Relaxed structures from a DFT study of these cases:
- tetraisopropoxohafnium adsorbed on a full inhibitor layer of acetic acid (bound by AcOH + OH* → C2H3O2* + H2O; 6.7 per nm²) on amorphous HfO2 with 6.7 OH per nm²
- the reaction [C2H3O2]* + Hf(OiPr)4 → OiPr* + [C2H3O2]Hf(OiPr)3* (Hf(OiPr)4 = tetraisopropoxohafnium) at a full inhibitor layer of acetic acid (bound by AcOH + OH* → C2H3O2* + H2O; 6.7 per nm²) on amorphous HfO2 with 6.7 OH per nm²
- tetraisopropoxohafnium adsorbed on a full inhibitor layer of acetic acid (bound by AcOH + OH* → C2H3O2* + H2O; 6.7 per nm²), less one molecule per cell, on amorphous HfO2 with 6.7 OH per nm²
- the reaction O-H* + Hf(OiPr)4 → O-Hf(OiPr)3* + iPrOH (Hf(OiPr)4 = tetraisopropoxohafnium) at a full inhibitor layer of acetic acid (bound by AcOH + OH* → C2H3O2* + H2O; 6.7 per nm²), less one molecule per cell, on amorphous HfO2 with 6.7 OH per nm²
- the reaction [C2H3O2]* + Hf(OiPr)4 → OiPr* + [C2H3O2]Hf(OiPr)3* (Hf(OiPr)4 = tetraisopropoxohafnium) at a full inhibitor layer of acetic acid (bound by AcOH + OH* → C2H3O2* + H2O; 6.7 per nm²), less one molecule per cell, on amorphous HfO2 with 6.7 OH per nm²

They can include metastable forms and reference structures, such as a clean host or a free molecule. Learned potentials proposed many of the starting structures, and made any amorphous part.

A slab (C28H58Hf29O75), relaxed in r2SCAN+rVV10 with the first 49 atoms held:
190
Lattice="11.0452 0 0 -0.3012 10.8186 0 0 0 35" pbc="T T F"
H 3.936 6.808 6
O 4.147 7.473 6.655
H 0.503 1.544 7.021
H 2.618 3.776 7.005
O 1.034 0.885 7.479
O 1.971 3.436 7.627
H 6.892 8.544 7.691
O 1.544 9.102 7.869
O 9.528 8.735 8.066
Hf 3.057 7.979 8.209
H 4.377 10.627 8.22
O 2.018 6.307 8.3
O 4.565 9.685 8.311
O 6.901 8.257 8.61
Hf -0.088 9.996 8.559
O 10.165 4.413 8.75
Hf 2.333 1.742 8.914
O 4.261 1.958 8.916
Hf 1.026 4.792 8.981
H 6.879 6.044 8.958
O 9.872 0.572 9.287
O 6.962 5.309 9.578
O 7.571 2.533 9.751
Hf 8.725 8.243 9.782
O 1.72 0.124 9.932
Hf 5.617 9.168 10.042
O 1.548 3.061 10.13
Hf 8.717 4.309 10.109
O 3.958 7.954 10.117
Hf 5.618 2.347 10.356
O 9.403 6.454 10.389
O 10.53 9.066 10.431
O 5.564 0.263 10.567
Hf 8.797 1.012 10.78
O 7.66 9.826 10.836
O 0.983 5.385 10.872
O 5.046 4.194 10.951
O 6.887 7.56 10.973
O 9.74 2.813 11.216
Hf 6.206 5.764 11.69
O 1.466 8.172 11.661
Hf 0.733 10.249 11.7
Hf -0.152 6.857 11.828
Hf 0.517 3.438 11.92
O 7.726 4.499 11.956
O 4.279 2.079 12.061
O 6.846 1.814 12.203
Hf 3.387 7.977 12.179
O 5.192 9.052 12.168
O 9.964 0.153 12.212
O 0.988 1.481 12.325
O 4.173 6.111 12.339
O 10.291 5.023 12.562
O 2.806 10.171 12.557
Hf 5.184 0.303 12.674
Hf 4.022 3.998 12.697
O 9.404 8.077 12.799
Hf 7.399 8.685 12.77
O 2.127 3.879 13.304
O 6.773 6.824 13.447
O 6.682 10.453 13.513
Hf 7.372 3.124 13.661
O 5.632 4.119 13.738
O 0.41 9.855 13.701
Hf 10.677 1.028 13.92
O 0.451 6.81 13.902
O 10.907 3.091 14.161
O 3.01 8.136 14.228
O 8.75 1.695 14.262
O 4.278 0.455 14.539
Hf 10.252 5.097 14.526
Hf 2.219 10.064 14.648
O 8.264 4.666 14.752
Hf 10.136 8.595 14.891
O 7.936 8.714 14.858
O 1.491 1.12 15.022
Hf 1.73 3.11 15.205
Hf 7.885 0.091 15.254
O 6.499 1.817 15.293
O 9.598 10.545 15.287
O 3.528 5.602 15.411
Hf 7.427 6.651 15.367
O 9.456 6.724 15.45
Hf 1.912 6.822 15.379
O 0.868 4.961 15.71
O 1.012 8.607 15.844
O 3.645 2.957 15.935
O 5.621 7.772 15.96
O 5.739 9.991 16.115
Hf 4.858 1.337 16.287
O 6.28 5.171 16.531
C 5.45 8.837 16.598
O 3 10.482 16.675
H 8.393 3.087 16.837
Hf 3.988 4.818 17.113
O 9.59 8.728 17.118
O 0.954 2.701 17.183
C 6.608 4.143 17.224
O 8.097 0.475 17.383
O 7.803 7.392 17.37
O 2.412 6.533 17.518
O 5.634 3.404 17.575
C 8.012 3.808 17.564
H 8.624 4.709 17.551
C 2.797 0.191 17.761
H -0.017 5.548 17.83
C 8.724 8.151 17.815
H 0.434 10.567 17.764
H -0.065 7.295 17.873
C 4.947 8.757 18
O 6.026 0.925 18.082
H 4.116 8.06 18.082
O 3.371 1.203 18.19
C 1.442 3.175 18.239
O 2.473 3.926 18.246
C 7.251 0.734 18.291
C 0.229 6.415 18.448
H 1.437 9.306 18.433
H 4.713 9.724 18.428
C 1.31 10.388 18.397
H 8.037 3.376 18.56
C 1.7 6.471 18.635
H 5.772 8.31 18.561
O 4.776 5.793 18.7
C 8.729 8.352 19.305
H 0.061 2.071 19.417
H 10.773 6.371 19.409
H 1.156 10.801 19.391
C 0.753 2.902 19.525
O 6.784 5.355 19.552
C 5.716 5.955 19.594
H 9.654 8.817 19.641
H 7.89 8.998 19.571
C 7.716 0.844 19.714
O 2.237 6.466 19.738
H 8.781 0.65 19.806
H 0.201 3.803 19.812
H 8.563 7.394 19.799
H 7.476 1.844 20.084
H 4.881 3.42 20.223
H 7.147 0.148 20.335
H 1.475 2.727 20.321
H 4.548 7.556 20.468
H 3.146 1.761 20.723
H 9.219 5.142 20.748
C 5.403 6.928 20.698
H 6.289 7.52 20.932
H 2.951 9.397 20.89
C 4.477 3.386 21.247
H 4.667 1.238 21.417
O 3.49 4.377 21.366
O 0.108 5.405 21.353
C 3.89 2.004 21.48
H 5.146 6.358 21.592
H 10.007 2.977 21.683
C 9.805 5.139 21.682
H 0.879 8.426 21.836
Hf 1.992 5.513 21.905
C 2.644 9.633 21.912
H 2.108 10.584 21.905
H 6.142 4.567 22.012
H 9.43 7.221 22.124
H 6.348 2.825 22.169
C 5.619 3.637 22.227
C 9.663 3.776 22.344
H 3.433 1.953 22.472
O 2.494 7.314 22.464
C 1.774 8.525 22.479
H 3.542 9.749 22.523
H 8.619 3.584 22.601
C 9.274 6.243 22.584
H 8.205 6.112 22.773
H 5.232 3.672 23.248
H 10.266 3.748 23.253
H 9.804 6.224 23.539
O 1.708 4.672 23.631
C 1.316 8.832 23.896
H 0.733 9.755 23.933
H 1.331 2.098 24.009
H 0.704 8.015 24.281
H 3.274 3.609 24.4
H 2.186 8.942 24.548
C 2.258 3.928 24.686
C 1.42 2.681 24.929
H 0.416 2.959 25.257
H 1.872 2.049 25.697
H 2.952 5.689 25.718
C 2.356 4.8 25.927
H 1.357 5.122 26.232
H 2.814 4.256 26.755

A slab (C28H58Hf29O75), relaxed in r2SCAN+rVV10 with the first 49 atoms held:
190
Lattice="11.0452 0 0 -0.3012 10.8186 0 0 0 35" pbc="T T F"
H 3.936 6.808 6
O 4.147 7.473 6.655
H 0.503 1.544 7.021
H 2.618 3.776 7.005
O 1.034 0.885 7.479
O 1.971 3.436 7.627
H 6.892 8.544 7.691
O 1.544 9.102 7.869
O 9.528 8.735 8.066
Hf 3.057 7.979 8.209
H 4.377 10.627 8.22
O 2.018 6.307 8.3
O 4.565 9.685 8.311
O 6.901 8.257 8.61
Hf -0.088 9.996 8.559
O 10.165 4.413 8.75
Hf 2.333 1.742 8.914
O 4.261 1.958 8.916
Hf 1.026 4.792 8.981
H 6.879 6.044 8.958
O 9.872 0.572 9.287
O 6.962 5.309 9.578
O 7.571 2.533 9.751
Hf 8.725 8.243 9.782
O 1.72 0.124 9.932
Hf 5.617 9.168 10.042
O 1.548 3.061 10.13
Hf 8.717 4.309 10.109
O 3.958 7.954 10.117
Hf 5.618 2.347 10.356
O 9.403 6.454 10.389
O 10.53 9.066 10.431
O 5.564 0.263 10.567
Hf 8.797 1.012 10.78
O 7.66 9.826 10.836
O 0.983 5.385 10.872
O 5.046 4.194 10.951
O 6.887 7.56 10.973
O 9.74 2.813 11.216
Hf 6.206 5.764 11.69
O 1.466 8.172 11.661
Hf 0.733 10.249 11.7
Hf -0.152 6.857 11.828
Hf 0.517 3.438 11.92
O 7.726 4.499 11.956
O 4.279 2.079 12.061
O 6.846 1.814 12.203
Hf 3.387 7.977 12.179
O 5.192 9.052 12.168
O 9.964 0.156 12.21
O 0.991 1.481 12.331
O 4.176 6.109 12.338
O 10.296 5.022 12.572
O 2.808 10.174 12.556
Hf 5.183 0.302 12.672
Hf 4.027 3.998 12.7
O 9.399 8.083 12.788
Hf 7.401 8.678 12.775
O 2.133 3.861 13.301
O 6.774 6.817 13.456
O 6.676 10.449 13.516
Hf 7.381 3.126 13.658
O 5.635 4.106 13.748
O 0.408 9.864 13.696
Hf 10.673 1.023 13.92
O 0.442 6.826 13.898
O 10.903 3.083 14.163
O 3.033 8.141 14.22
O 8.746 1.686 14.26
O 4.277 0.474 14.544
Hf 10.262 5.098 14.537
Hf 2.22 10.063 14.642
O 8.265 4.653 14.775
Hf 10.15 8.593 14.901
O 7.931 8.711 14.868
O 1.48 1.109 15.052
Hf 1.724 3.1 15.196
Hf 7.884 0.081 15.25
O 6.507 1.815 15.31
O 9.595 10.542 15.29
O 3.558 5.615 15.372
Hf 7.435 6.646 15.38
O 9.447 6.726 15.409
Hf 1.922 6.831 15.358
O 0.91 4.958 15.667
O 1.043 8.633 15.81
O 3.639 2.983 15.946
O 5.644 7.756 16.019
O 5.728 9.978 16.131
Hf 4.861 1.346 16.287
O 6.266 5.183 16.59
C 5.478 8.831 16.642
O 3.008 10.474 16.685
H 8.35 3.081 16.796
Hf 3.98 4.838 17.072
O 9.666 8.681 17.098
O 0.924 2.78 17.199
C 6.582 4.129 17.252
O 8.096 0.429 17.381
O 2.493 6.642 17.447
O 7.885 7.343 17.396
H 0.67 0.142 17.635
O 5.594 3.397 17.581
C 7.979 3.755 17.57
H 8.605 4.646 17.617
C 2.76 0.248 17.709
C 8.846 8.072 17.817
O 0.352 6.539 18.04
O 6.036 0.919 18.094
O 3.36 1.248 18.142
H 4.183 8.045 18.135
C 5.01 8.747 18.061
C 1.319 3.411 18.21
O 2.409 4.069 18.238
H 1.107 9.479 18.168
C 7.254 0.677 18.293
C 1.177 10.562 18.26
C 1.515 6.687 18.357
H 7.991 3.25 18.532
H 4.762 9.713 18.486
H 5.848 8.303 18.608
O 4.673 5.721 18.834
H 1.341 0.089 19.284
H 10.79 4.262 19.279
C 8.993 8.186 19.309
C 0.453 3.439 19.422
H 10.929 2.515 19.515
O 6.714 5.187 19.579
H 9.613 7.346 19.632
H 9.502 9.111 19.573
C 7.723 0.672 19.718
C 5.636 5.752 19.712
H 8.807 0.745 19.78
C 1.952 6.942 19.768
H 2.517 7.875 19.822
H 8.029 8.106 19.811
H 2.628 6.146 20.079
H 2.568 1.8 20.186
H 7.105 10.552 20.182
H 7.244 1.482 20.267
H 1.025 3.629 20.327
H 1.085 6.996 20.423
H 4.732 2.932 20.459
H 4.506 0.381 20.682
H 8.82 3.487 20.716
H 4.881 7.512 20.706
H 3.402 3.958 21.007
C 5.328 6.549 20.959
C 3.013 1.847 21.182
C 3.953 3.039 21.219
C 3.738 0.538 21.444
H 2.737 10.518 21.416
H 10.348 5.318 21.464
H 8.638 5.785 21.51
H 6.23 6.692 21.55
H 4.596 6.004 21.56
H 0.178 9.326 21.623
C 8.976 3.678 21.787
H 8.826 10.132 21.937
C 9.39 5.131 21.956
O 1.971 2.023 22.119
H 6.868 3.971 22.105
O 9.999 2.82 22.235
H 4.423 3.125 22.202
H 4.213 0.555 22.429
H 7.426 2.32 22.438
C 7.682 3.378 22.525
H -0.181 7.845 22.528
C 0.142 8.884 22.624
H 8.433 8.651 22.832
C 8.816 9.67 22.928
H 9.494 5.37 23.019
H 1.148 8.9 23.045
Hf 0.395 1.992 23.203
H 2.272 4.799 23.474
C 10.225 9.67 23.502
O 10.98 0.173 23.65
H 7.789 3.616 23.586
H 8.141 10.241 23.567
H 0.817 5.568 24.137
C 1.791 5.148 24.393
H 10.203 9.212 24.501
O 0.782 3.004 24.806
H 3.454 2.986 24.805
H 2.406 5.94 24.825
C 1.632 3.983 25.362
C 2.971 3.356 25.714
H 3.635 4.083 26.188
H 1.154 4.347 26.281
H 2.83 2.517 26.396

A slab (C28H58Hf29O75), relaxed in r2SCAN+rVV10 with the first 49 atoms held:
190
Lattice="11.0452 0 0 -0.3012 10.8186 0 0 0 35" pbc="T T F"
H 3.936 6.808 6
O 4.147 7.473 6.655
H 0.503 1.544 7.021
H 2.618 3.776 7.005
O 1.034 0.885 7.479
O 1.971 3.436 7.627
H 6.892 8.544 7.691
O 1.544 9.102 7.869
O 9.528 8.735 8.066
Hf 3.057 7.979 8.209
H 4.377 10.627 8.22
O 2.018 6.307 8.3
O 4.565 9.685 8.311
O 6.901 8.257 8.61
Hf -0.088 9.996 8.559
O 10.165 4.413 8.75
Hf 2.333 1.742 8.914
O 4.261 1.958 8.916
Hf 1.026 4.792 8.981
H 6.879 6.044 8.958
O 9.872 0.572 9.287
O 6.962 5.309 9.578
O 7.571 2.533 9.751
Hf 8.725 8.243 9.782
O 1.72 0.124 9.932
Hf 5.617 9.168 10.042
O 1.548 3.061 10.13
Hf 8.717 4.309 10.109
O 3.958 7.954 10.117
Hf 5.618 2.347 10.356
O 9.403 6.454 10.389
O 10.53 9.066 10.431
O 5.564 0.263 10.567
Hf 8.797 1.012 10.78
O 7.66 9.826 10.836
O 0.983 5.385 10.872
O 5.046 4.194 10.951
O 6.887 7.56 10.973
O 9.74 2.813 11.216
Hf 6.206 5.764 11.69
O 1.466 8.172 11.661
Hf 0.733 10.249 11.7
Hf -0.152 6.857 11.828
Hf 0.517 3.438 11.92
O 7.726 4.499 11.956
O 4.279 2.079 12.061
O 6.846 1.814 12.203
Hf 3.387 7.977 12.179
O 5.192 9.052 12.168
O 9.964 0.156 12.21
O 0.991 1.481 12.332
O 4.175 6.109 12.337
O 10.296 5.022 12.572
O 2.809 10.174 12.556
Hf 5.183 0.302 12.672
Hf 4.027 3.998 12.7
O 9.398 8.083 12.788
Hf 7.401 8.678 12.775
O 2.133 3.861 13.301
O 6.774 6.817 13.455
O 6.676 10.449 13.515
Hf 7.38 3.126 13.658
O 5.635 4.105 13.749
O 0.408 9.864 13.696
Hf 10.673 1.023 13.92
O 0.442 6.826 13.898
O 10.903 3.083 14.163
O 3.033 8.141 14.22
O 8.746 1.686 14.26
O 4.276 0.474 14.544
Hf 10.261 5.097 14.537
Hf 2.22 10.062 14.642
O 8.265 4.653 14.775
Hf 10.15 8.593 14.901
O 7.931 8.711 14.868
O 1.48 1.11 15.052
Hf 1.723 3.101 15.198
Hf 7.883 0.081 15.25
O 6.507 1.814 15.31
O 9.595 10.542 15.29
O 3.557 5.614 15.371
Hf 7.435 6.646 15.38
O 9.447 6.726 15.409
Hf 1.921 6.831 15.358
O 0.91 4.959 15.668
O 1.043 8.633 15.81
O 3.639 2.982 15.947
O 5.644 7.755 16.018
O 5.726 9.978 16.13
Hf 4.861 1.345 16.288
O 6.266 5.182 16.589
C 5.477 8.83 16.642
O 3.008 10.473 16.684
H 8.348 3.072 16.796
Hf 3.981 4.836 17.072
O 9.666 8.681 17.098
O 0.923 2.781 17.201
C 6.583 4.127 17.25
O 8.094 0.424 17.38
O 2.494 6.645 17.447
O 7.884 7.343 17.396
H 0.669 0.134 17.624
O 5.594 3.395 17.579
C 7.98 3.752 17.567
H 8.609 4.641 17.608
C 2.758 0.248 17.708
C 8.846 8.07 17.817
O 0.354 6.54 18.042
O 6.035 0.917 18.095
O 3.359 1.247 18.142
H 4.187 8.039 18.136
C 5.011 8.746 18.06
C 1.318 3.412 18.211
O 2.409 4.071 18.236
H 1.108 9.479 18.172
C 7.253 0.673 18.294
C 1.174 10.562 18.256
C 1.517 6.69 18.358
H 7.993 3.252 18.532
H 4.759 9.711 18.485
H 5.852 8.306 18.607
O 4.674 5.719 18.833
H 1.333 0.097 19.276
H 10.791 4.261 19.285
C 8.993 8.181 19.309
C 0.456 3.439 19.426
H 10.935 2.514 19.521
O 6.713 5.18 19.576
H 9.602 7.334 19.632
H 9.513 9.101 19.575
C 7.723 0.666 19.718
C 5.637 5.746 19.711
H 8.808 0.736 19.778
C 1.956 6.947 19.767
H 2.532 7.874 19.818
H 8.027 8.112 19.81
H 2.624 6.145 20.082
H 2.55 1.785 20.187
H 7.104 10.547 20.183
H 7.248 1.478 20.268
H 1.03 3.632 20.328
H 4.719 2.911 20.398
H 1.09 7.012 20.423
H 4.497 0.367 20.68
H 8.832 3.463 20.728
H 4.897 7.511 20.706
H 3.409 3.953 20.968
C 5.33 6.543 20.959
C 3.013 1.845 21.175
C 3.959 3.032 21.175
C 3.736 0.537 21.446
H 2.732 10.52 21.436
H 10.326 5.333 21.457
H 8.607 5.767 21.484
H 4.588 6.005 21.555
H 6.23 6.674 21.556
H 0.218 9.34 21.644
C 8.984 3.672 21.796
C 9.369 5.135 21.945
H 8.865 10.146 21.949
O 1.988 2.042 22.126
H 4.453 3.126 22.146
H 6.871 3.933 22.116
O 10.023 2.84 22.256
H 4.22 0.567 22.427
H 7.456 2.294 22.46
C 7.696 3.356 22.538
H -0.14 7.859 22.552
C 0.18 8.9 22.646
H 8.472 8.663 22.839
C 8.852 9.683 22.939
H 9.462 5.393 23.004
H 1.186 8.92 23.07
Hf 0.419 2.009 23.221
H 2.069 4.969 23.48
C 10.258 9.685 23.52
H 7.802 3.605 23.598
H 8.173 10.251 23.576
O 11.01 0.188 23.669
H 0.637 5.61 24.308
C 1.652 5.237 24.457
H 10.232 9.226 24.518
H 3.478 3.18 24.607
O 0.814 3.014 24.825
H 2.258 6.042 24.879
C 1.648 4.016 25.366
C 3.048 3.462 25.572
H 3.699 4.205 26.038
H 3.018 2.578 26.209
H 1.23 4.301 26.341

A slab (C16H30Hf28O71), relaxed in r2SCAN+rVV10 with the first 49 atoms held:
145
Lattice="11.0452 0 0 -0.3012 10.8186 0 0 0 30" pbc="T T F"
H 3.936 6.808 6
O 4.147 7.473 6.655
H 0.503 1.544 7.021
H 2.618 3.776 7.005
O 1.034 0.885 7.479
O 1.971 3.436 7.627
H 6.892 8.544 7.691
O 1.544 9.102 7.87
O 9.528 8.735 8.066
Hf 3.057 7.979 8.209
H 4.377 10.627 8.22
O 2.018 6.307 8.3
O 4.565 9.685 8.312
O 6.901 8.257 8.61
Hf -0.088 9.996 8.559
O 10.165 4.413 8.75
Hf 2.333 1.742 8.914
O 4.261 1.958 8.916
Hf 1.026 4.792 8.981
H 6.879 6.044 8.958
O 9.872 0.572 9.287
O 6.962 5.309 9.578
O 7.571 2.533 9.751
Hf 8.725 8.243 9.782
O 1.72 0.124 9.932
Hf 5.617 9.168 10.042
O 1.548 3.061 10.13
Hf 8.717 4.309 10.109
O 3.958 7.954 10.117
Hf 5.618 2.347 10.356
O 9.403 6.454 10.389
O 10.53 9.066 10.431
O 5.564 0.263 10.567
Hf 8.797 1.012 10.78
O 7.66 9.826 10.836
O 0.983 5.385 10.872
O 5.046 4.194 10.951
O 6.887 7.56 10.973
O 9.74 2.813 11.216
Hf 6.206 5.764 11.69
O 1.466 8.172 11.661
Hf 0.733 10.249 11.7
Hf -0.152 6.857 11.828
Hf 0.517 3.438 11.92
O 7.726 4.499 11.956
O 4.279 2.079 12.061
O 6.846 1.814 12.203
Hf 3.387 7.977 12.179
O 5.192 9.052 12.168
O 9.963 0.154 12.211
O 0.989 1.48 12.331
O 4.174 6.108 12.337
O 10.296 5.021 12.57
O 2.809 10.177 12.559
Hf 5.178 0.302 12.674
Hf 4.025 4 12.7
O 9.4 8.083 12.788
Hf 7.4 8.681 12.771
O 2.132 3.856 13.303
O 6.771 6.818 13.452
O 6.674 10.45 13.514
Hf 7.379 3.123 13.657
O 5.633 4.102 13.749
O 0.411 9.864 13.698
Hf 10.674 1.022 13.921
O 0.443 6.824 13.896
O 10.902 3.082 14.164
O 3.033 8.142 14.221
O 8.746 1.685 14.261
Hf 10.258 5.096 14.535
O 4.279 0.473 14.553
Hf 2.221 10.067 14.65
O 8.264 4.653 14.768
Hf 10.151 8.594 14.9
O 7.931 8.714 14.863
O 1.475 1.112 15.053
Hf 7.883 0.079 15.247
Hf 1.718 3.106 15.2
O 6.504 1.809 15.308
O 9.597 10.54 15.294
O 3.549 5.598 15.354
Hf 7.434 6.645 15.373
O 9.445 6.727 15.403
Hf 1.92 6.828 15.353
O 0.901 4.956 15.671
O 1.047 8.631 15.811
O 3.63 2.97 15.961
O 5.638 7.754 16.007
O 5.73 9.976 16.135
Hf 4.866 1.347 16.302
O 6.268 5.177 16.572
C 5.475 8.826 16.637
O 3.006 10.504 16.697
H 8.351 3.063 16.774
Hf 3.989 4.831 17.057
O 9.673 8.665 17.103
O 0.941 2.77 17.221
C 6.591 4.124 17.233
O 8.103 0.421 17.379
O 2.49 6.619 17.44
O 7.879 7.342 17.381
C 7.991 3.749 17.544
H 0.668 0.098 17.642
O 5.605 3.389 17.563
H 8.623 4.635 17.578
C 2.756 0.243 17.744
C 8.859 8.039 17.812
O 6.047 0.912 18.1
O 0.351 6.53 18.053
H 4.158 8.053 18.115
C 5.003 8.735 18.054
O 3.348 1.226 18.217
C 1.407 3.314 18.249
O 2.452 4.04 18.249
H 1.125 9.443 18.161
C 7.261 0.652 18.295
C 1.175 10.525 18.27
C 1.518 6.663 18.358
H 8.007 3.255 18.511
H 4.776 9.702 18.49
H 5.827 8.261 18.597
O 4.683 5.718 18.812
H 1.325 0.034 19.297
C 8.994 8.102 19.309
H 10.933 2.426 19.464
O 6.744 5.202 19.512
C 0.71 3.13 19.559
H 9.836 8.728 19.598
C 7.734 0.624 19.72
C 5.654 5.731 19.681
H 9.13 7.086 19.681
H 8.069 8.483 19.745
H 8.799 0.415 19.777
C 1.971 6.895 19.769
H 2.612 7.777 19.821
H 0.326 4.102 19.882
H 2.578 6.048 20.086
H 7.5 1.581 20.191
H 1.43 2.789 20.304
H 6.874 10.68 20.266
H 1.106 7.018 20.417
H 4.943 7.462 20.741
C 5.338 6.469 20.962
H 4.559 5.931 21.506
H 6.227 6.544 21.583

A slab (C28H58Hf29O75), relaxed in r2SCAN+rVV10 with the first 49 atoms held:
190
Lattice="11.0452 0 0 -0.3012 10.8186 0 0 0 35" pbc="T T F"
H 3.936 6.808 6
O 4.147 7.473 6.655
H 0.503 1.544 7.021
H 2.618 3.776 7.005
O 1.034 0.885 7.479
O 1.971 3.436 7.627
H 6.892 8.544 7.691
O 1.544 9.102 7.869
O 9.528 8.735 8.066
Hf 3.057 7.979 8.209
H 4.377 10.627 8.22
O 2.018 6.307 8.3
O 4.565 9.685 8.311
O 6.901 8.257 8.61
Hf -0.088 9.996 8.559
O 10.165 4.413 8.75
Hf 2.333 1.742 8.914
O 4.261 1.958 8.916
Hf 1.026 4.792 8.981
H 6.879 6.044 8.958
O 9.872 0.572 9.287
O 6.962 5.309 9.578
O 7.571 2.533 9.751
Hf 8.725 8.243 9.782
O 1.72 0.124 9.932
Hf 5.617 9.168 10.042
O 1.548 3.061 10.13
Hf 8.717 4.309 10.109
O 3.958 7.954 10.117
Hf 5.618 2.347 10.356
O 9.403 6.454 10.389
O 10.53 9.066 10.431
O 5.564 0.263 10.567
Hf 8.797 1.012 10.78
O 7.66 9.826 10.836
O 0.983 5.385 10.872
O 5.046 4.194 10.951
O 6.887 7.56 10.973
O 9.74 2.813 11.216
Hf 6.206 5.764 11.69
O 1.466 8.172 11.661
Hf 0.733 10.249 11.7
Hf -0.152 6.857 11.828
Hf 0.517 3.438 11.92
O 7.726 4.499 11.956
O 4.279 2.079 12.061
O 6.846 1.814 12.203
Hf 3.387 7.977 12.179
O 5.192 9.052 12.168
O 9.975 0.173 12.228
O 1.002 1.483 12.3
O 4.174 6.109 12.348
O 10.274 5.025 12.53
O 2.818 10.149 12.583
Hf 5.19 0.303 12.678
Hf 4.01 3.992 12.661
O 9.407 8.08 12.797
Hf 7.401 8.699 12.763
O 2.132 3.933 13.316
O 6.767 6.837 13.43
O 6.686 10.47 13.507
Hf 7.332 3.108 13.689
O 0.42 9.848 13.709
O 5.574 4.101 13.76
Hf 10.738 1.067 13.942
O 0.444 6.781 13.903
O 10.952 3.124 14.136
O 8.769 1.73 14.275
O 2.991 8.031 14.251
Hf 10.179 5.085 14.499
O 4.296 0.446 14.553
Hf 2.215 10.093 14.649
O 8.215 4.665 14.736
O 7.939 8.755 14.839
O 1.586 1.167 14.938
Hf 10.121 8.599 14.88
Hf 7.913 0.12 15.235
O 6.479 1.834 15.298
Hf 1.79 3.289 15.258
Hf 7.399 6.67 15.35
O 9.627 10.566 15.285
O 9.414 6.737 15.432
Hf 1.857 6.765 15.4
O 0.671 4.995 15.789
O 3.146 5.075 15.8
O 5.574 7.85 15.834
O 0.974 8.531 15.868
O 5.765 10.05 16.131
Hf 4.857 1.276 16.333
O 3.438 2.702 16.391
O 6.334 5.263 16.504
C 5.428 8.873 16.53
O 2.971 10.421 16.664
O 0.593 2.593 16.929
H 8.266 3.051 16.894
O 9.531 8.762 17.111
C 6.543 4.245 17.194
O 7.72 7.458 17.338
O 8.163 0.475 17.388
O 5.535 3.533 17.551
C 7.909 3.809 17.595
H 8.588 4.661 17.583
O 2.244 6.477 17.608
H 0.406 10.359 17.629
Hf 3.627 4.472 17.692
C 2.769 0.072 17.782
C 8.629 8.224 17.789
C 4.915 8.751 17.921
H 4.067 8.074 17.975
O 6.109 1.005 18.072
C 0.709 2.929 18.121
H 0.041 7.746 18.079
C 7.32 0.745 18.291
O 3.397 0.979 18.325
C 1.23 10.304 18.345
H 10.661 6.074 18.38
H 5.732 8.261 18.45
H 4.711 9.71 18.386
O 1.615 3.748 18.534
H 1.403 9.243 18.523
H 10.26 1.532 18.605
H 7.864 3.393 18.597
O 4.742 5.899 18.586
C 1.616 6.485 18.729
C 0.207 6.916 18.759
C 10.777 2.358 19.087
H 10.058 3.137 19.344
C 8.56 8.462 19.272
H 0.982 10.808 19.275
H 7.622 8.967 19.503
O 6.692 5.485 19.591
C 5.607 6.048 19.557
H 9.395 9.061 19.629
C 7.756 0.783 19.728
O 2.195 6.056 19.748
H -0.104 7.129 19.775
H 8.517 7.497 19.779
H 8.792 0.485 19.85
O 3.725 3.649 19.87
H 4.862 0.941 19.967
H 0.215 2.051 20.016
H 5.716 3.171 19.958
H 7.608 1.795 20.113
H 9.219 4.979 20.242
H 7.103 0.141 20.32
H 4.711 7.879 20.276
C 4.832 3.03 20.587
C 5.151 6.963 20.664
C 4.603 1.537 20.83
Hf 1.921 4.221 20.962
O 0.043 4.723 21.032
H 3.557 1.364 21.066
C 9.71 4.87 21.224
H 4.355 6.458 21.215
H 5.974 7.186 21.341
H 9.374 2.73 21.415
H 0.622 10.794 21.46
H 9.864 7.01 21.595
H 5.21 1.214 21.681
O 1.739 2.48 21.812
C 5.084 3.694 21.934
C 9.12 3.656 21.93
H 5.269 4.761 21.859
H 8.034 3.747 21.978
C 9.407 6.123 22.038
H 8.327 6.28 22.091
H 10.69 0.883 22.296
C 0.636 0.436 22.407
H 5.962 3.231 22.39
O 2.521 5.327 22.446
H 3.196 7.963 22.387
H 4.246 3.537 22.618
H 1.07 6.772 22.561
C 1.649 1.499 22.81
H 2.634 1.014 22.902
H 9.512 3.592 22.948
H 9.798 6.013 23.052
C 1.916 6.395 23.154
H 0.276 10.468 23.163
C 2.909 7.531 23.346
H 3.808 7.166 23.849
H 2.467 8.322 23.956
C 1.307 2.133 24.148
H 0.317 2.592 24.104
H 0.679 5.069 24.321
H 2.033 2.908 24.393
C 1.386 5.884 24.483
H 1.308 1.385 24.944
H 0.881 6.68 25.034
H 2.209 5.506 25.095
